Calculated properties

Q: What does MACE-MPA-0 (machine-learned potential) give for PdPtNi2GeSi (P4mm) (-1.6% [110] uniaxial strain)?
A: The lowest q = 0 optical phonon frequency ν_opt (minus sign if imaginary) is 80.38 cm⁻¹.